GGA-PBEsol run on TaNb2Mo5 (space group I4/mmm, #139) finished: lowest Γ-point phonon frequency excluding acoustic modes (imaginary reported as negative) = 131.2 1/cm
MACE-MPA-0 (machine-learned potential) run on Mg2Rh4AlSi (space group P4/mmm, #123) finished: lowest Γ-point phonon frequency excluding acoustic modes (imaginary reported as negative) = 122.7 1/cm
r²SCAN run on AuGaSTe (space group I212121), on the lattice of AgGaSTe finished: lowest Γ-point phonon frequency excluding acoustic modes (imaginary reported as negative) = -49.08 1/cm
PET-OMAD-S+D3(BJ) (machine-learned potential) run on SnH3Cl (space group Cmc21, #36), at a pressure of 4 GPa finished: lowest Γ-point phonon frequency excluding acoustic modes (imaginary reported as negative) = 20.91 1/cm
PET-MAD-S 1.6 (machine-learned potential) run on HfZr2N3 (space group P-6m2, #187) finished: lowest Γ-point phonon frequency excluding acoustic modes (imaginary reported as negative) = 71.09 1/cm
MACE-MPA-0 (machine-learned potential) run on Ba2AuAs (space group R3m, #160) finished: lowest Γ-point phonon frequency excluding acoustic modes (imaginary reported as negative) = 43.71 1/cm
HSE run on MgPt2In (space group P4/mmm, #123) finished: lowest Γ-point phonon frequency excluding acoustic modes (imaginary reported as negative) = 92.00 1/cm
GGA-PBEsol run on L12 ZrRh3, +1.2% (111) biaxial strain finished: lowest Γ-point phonon frequency excluding acoustic modes (imaginary reported as negative) = 146.4 1/cm
GGA-PBEsol run on W2IrPt (space group Pmmm) finished: lowest Γ-point phonon frequency excluding acoustic modes (imaginary reported as negative) = 110.3 1/cm, electron-phonon coupling constant λ = 0.555, mean free path of electrons at 300 K = 7.322 nm
HSE run on In2BNP2 (space group Cm, #8), under uniaxial strain of -0.75% in the [001] direction finished: lowest Γ-point phonon frequency excluding acoustic modes (imaginary reported as negative) = 82.50 1/cm
GGA-PBEsol run on CdTa2O6 (space group C2/m, #12) finished: lowest Γ-point phonon frequency excluding acoustic modes (imaginary reported as negative) = 79.31 1/cm, average ε∞ = 4.525, direction-averaged n(0) = 2.127
r2SCAN+D3(BJ) run on ZrAuCl6 (space group P-1), -1% biaxial strain in the (010) plane finished: lowest Γ-point phonon frequency excluding acoustic modes (imaginary reported as negative) = 56.88 1/cm
r²SCAN run on ScBiO3 (space group Cc, #9), -1.5% (001) biaxial strain finished: lowest Γ-point phonon frequency excluding acoustic modes (imaginary reported as negative) = 48.88 1/cm
r²SCAN run on Mg3N2 (space group P63/mmc, #194) finished: lowest Γ-point phonon frequency excluding acoustic modes (imaginary reported as negative) = 143.3 1/cm
PET-MAD-S 1.6+D3(BJ) (machine-learned potential) run on Mg8SeSTe6 (space group Pm), -2% uniaxial strain along [010] finished: lowest Γ-point phonon frequency excluding acoustic modes (imaginary reported as negative) = 40.63 1/cm
r²SCAN run on La2Co2PbSi (space group P4mm, #99) finished: lowest Γ-point phonon frequency excluding acoustic modes (imaginary reported as negative) = 82.67 1/cm